| formula | symmetry | system | functional | change in volume [%] |
|---|---|---|---|---|
| Si7C4Ge3 | #160 | P = 1 GPa | rev-vdW-DF2 | -1.387 |
| MgZn5Sb4 | #111 | P = 1.5 GPa | DFT-PBE | -3.206 |
| Pb2GaVO6 | P4/mmm | at 8 GPa | DFT-PBE | -4.469 |
| Ga4Al2N3P3 | P3m1 | at 9 GPa | DFT-PBEsol | -6.606 |
| ScNbFe4 | #187 | P = 7.5 GPa | DFT-PBE | -4.482 |
| TiMoN2 | #187 | P = 6 GPa | DFT-PBE | -1.875 |
| Cd6S3Se2Te | #123 | P = 4 GPa | DFT-PBE | -5.489 |
| Mn2Fe2CoNi3 | #99 | P = 20 GPa | DFT-PBEsol | -7.275 |
| Ba2TiPbO6 | #123 | P = 4 GPa | DFT-PBEsol | -2.604 |
| Sc2Y2AlN5 | #160 | P = 20 GPa | DFT-PBEsol | -8.218 |
| hcp lutetium | - | P = 6 GPa | DFT-PBEsol | -9.485 |
| Co2HfSi2 | #139 | P = 8 GPa | DFT-PBE | -3.765 |
| Sn2GeSi | #115 | P = 6 GPa | DFT-PBEsol | -8.232 |
| Na2Ba2H3F3 | #115 | P = 12 GPa | DFT-PBEsol | -16.49 |
| YAgO3 | P63cm | at 4 GPa | DFT-PBE | -2.831 |
| Mg2Co3Cu3C2 | #115 | P = 7.5 GPa | DFT-r2SCAN | -3.818 |
| trigonal tellurium | - | P = 6 GPa | PBE+D3(BJ) | -11.55 |
| NaZn2 | #191 | P = 4 GPa | DFT-PBEsol | -8.812 |
| Mg3Cu2O4Cl2 | #139 | P = 3 GPa | DFT-r2SCAN | -9.491 |
| WMoO6 | #129 | P = 10 GPa | DFT-r2SCAN | -5.704 |
| Mo3Fe3Al2C2 | P-4m2 | at 8 GPa | DFT-PBE | -3.494 |
| Pd3Ni3GeSi2 | #174 | P = 16 GPa | DFT-PBEsol | -6.482 |
| HfTiO4 (hafnium titanate) | #166 | P = 20 GPa | DFT-PBEsol | -6.294 |
| TiTa2NbN4 | #160 | P = 4 GPa | DFT-r2SCAN | -1.180 |
| Bi3TiAl2O9 | #123 | P = 12 GPa | DFT-PBEsol | -5.373 |
| Fe2Ni | I4/mmm | at 1.5 GPa | DFT-PBE | -0.905 |
| NiCuAl6 | #187 | P = 6 GPa | DFT (LDA) | -5.111 |
| NaAuBr2 | R-3m | at 1 GPa | DFT-r2SCAN | -2.800 |
| PdReTe4 | P-3m1 | at 6 GPa | rev-vdW-DF2 | -8.187 |
| SrAl2HfO6 | #155 | P = 16 GPa | DFT-r2SCAN | -6.801 |
| Co2Ir | #139 | P = 10 GPa | DFT-PBEsol | -3.349 |
| Ba3ZrTi2O9 | P4mm | at 20 GPa | DFT-PBEsol | -9.146 |